First-principles data

compound	case	functional	remark	result
step Rh(acac)3* → Rh(CH₃C(O)CHC(CH₂)O)(acac)2* + H* on the (211) face of rhodium precovered by 11.2 B atoms per nm²	1.78 nm² cell, acac: acetylacetonate	harmonic transition-state theory on r2SCAN+rVV10//rev-vdW-DF2	the same calculation in rev-vdW-DF2 missed its lab check on clean surfaces' barriers; the slab's lower magnetic state isn't used; may be too fast, as any rise to the separated fragments isn't counted	log10 of the reactive sticking coefficient at 300 °C 0.0
shorted PbTiO₃ FeCAP (P4mm phase, (001) orientation) with SrO-terminated SrRuO₃(001) on both sides	17 cation planes thick, ending in TiO2, cubic perovskite SrRuO3 strained to fit the film, abrupt single-domain model, with Nb in place of all the outermost cations at its top interface, polarized away from the top interface, reached by spontaneous reversal from the opposite polarity, planes counted from the interface that the polarization points away from	r2SCAN+rVV10	not checked against measurements	average Bader charge of the cations in cation plane 7 2.30 e; average Bader charge of the cations in cation plane 8 1.43 e; average Bader charge of the cations in cation plane 9 2.29 e; average Bader charge of the cations in cation plane 10 1.43 e; average Bader charge of the cations in cation plane 11 2.29 e; average Bader charge of the cations in cation plane 12 1.43 e